First-principles data

interstitially incorporated C close to where the SiO2 film meets the 4H-SiC(11-20) substrate (0.9 Å into the amorphous SiO2 from interface 1, bonded to 1 C + 1 O at charge +2, bonded to 1 O at charge -2) was studied in HSE (remark: one site in one model; the defect moves or rebonds away from this site; its depth differs with its charge), where its M_tot (spin) for charge state -2 equals 0.00 μ_B, its nearest-neighbor distance of the C atom, to O, charge state -2 equals 1.124 Å and its IAO charge of the C atom, charge state -2 equals 0.21 e.
Cu_Se point defect in suspended monolayer 2H-MoSe2 was studied in HSE (remark: such sites, shapes and spins missed their lab check), where its total spin moment, charge state +1 equals 0.0 μ_B, its nearest-neighbour Cu–Mo distance in charge state +1 equals 2.66 Å, its atomic charge of Cu by Bader partitioning, total charge +1 equals 0.10 e, its total spin moment, charge state 0 equals 1 μ_B, its nearest-neighbour Cu–Mo distance in charge state 0 equals 2.63 Å and its atomic charge of Cu by Bader partitioning, total charge 0 equals 0.07 e.
Within HSE, Ti monovacancy in a free-standing TiS3 monolayer (remark: the same atoms are lower as another defect; such sites, shapes and spins missed their lab check) is found to have a total spin moment, charge state 0 of 0.0 μ_B and a total spin moment, charge state -1 of 1 μ_B.
a Si dangling bond (backed by three O) with added Cl near the interface of SiO2 on Si(001) (3.1 Å into the amorphous SiO2 from interface 1) was studied in HSE (remark: one site in one model), where its M_tot (spin) for charge state 0 equals 0.00 μ_B, its nearest-neighbor distance of the Cl atom, to Si, charge state 0 equals 2.034 Å and its IAO charge of the Cl atom, charge state 0 equals -0.28 e.
a defect complex of an O vacancy and 2 N substituted for 2 adjoining O in the vicinity of the a-SiO2–a-InGaZnO4 interface (structural model 2) (at a depth of 1.3 Å in amorphous InGaZnO4 from interface 2) was studied in HSE (remark: one site in one model; the defect moves or rebonds away from this site), where its M_tot (spin) for charge state +4 equals 2 μ_B and its largest atomic Hirshfeld spin population, on N, charge state +4 equals 0.91 μ_B.
an O vacancy near the interface of SiO2 on the polar faces of GaN (4.1 Å into the amorphous SiO2 from interface 2, the N face, (000-1), of GaN against SiO2, at a site bonded to 2 Si) was studied in HSE (remark: one site in one model), where its M_tot (spin) for charge state 0 equals 0.00 μ_B and its shortest Si–Si internuclear distance across the vacancy with defect charge q = 0 equals 2.36 Å.
In substituting for Sn in free-standing monolayer 1T-SnSe2 was studied in HSE (remark: such sites, shapes and spins missed their lab check), where its total spin moment, charge state +2 equals 1 μ_B, its nearest-neighbour In–Se distance in charge state +2 equals 2.55 Å, its atomic charge of In by Bader partitioning, total charge +2 equals 1.13 e, its total spin moment, charge state +1 equals 0.0 μ_B, its nearest-neighbour In–Se distance in charge state +1 equals 2.68 Å and its atomic charge of In by Bader partitioning, total charge +1 equals 1.24 e.
one additional Li atom in an amorphous SiOₓ network with x = 1.5 (q = +1 e, averaged over the simulation cells) was studied in r²SCAN (remark: the glass is a bond-switching model), where its total magnetisation at the diffusion saddle point equals 0 μ_B, its distance from Li to its nearest atom at the transition state of migration equals 2.01 Å and its E_strain(TS) of the amorphous host, migration equals 0.48 eV.
an extra Mo atom in silicon-rich hydrogenated amorphous silicon nitride (SiN:H) with 13% H (charge +4, mean over cells' lowest sites) was studied in r²SCAN (remark: the glass is a bond-switching model; charge or spin leaves the guest in some cells), where its M_tot equals 1 μ_B.
a Ge vacancy near the interface of pseudomorphic Si0.5Ge0.5 on Si(001) (0.7 Å into Si0.5Ge0.5 from interface 1, local environment 1 Ge + 3 Si) was studied in HSE (remark: one site in one model), where its M_tot (spin) for charge state 0 equals 0.00 μ_B and its shortest Si–Si internuclear distance across the vacancy with defect charge q = 0 equals 2.94 Å.
one F atom on free-standing pristine monolayer h-BN (at the transition state for passing through) was studied in HSE06-D3(BJ) on r2SCAN+rVV10 geometries (remark: bonds of the sheet break open), where its net spin magnetisation equals 1 μ_B and its calculated HOMO–LUMO gap at the Γ point in a periodic sheet of 72 atoms equals 4.29 eV.
a dangling bond on a Si atom back-bonded to three Si atoms, with Cl added, near the interface between HfO2 and Si(001) (0.6 Å inside the Si from interface 1, where its top (001) surface meets HfO2) was studied in HSE (remark: one site in one model), where its M_tot (spin) for charge state 0 equals 0.00 μ_B, its nearest-neighbor distance of the Cl atom, to Si, charge state 0 equals 2.082 Å and its IAO charge of the Cl atom, charge state 0 equals -0.24 e.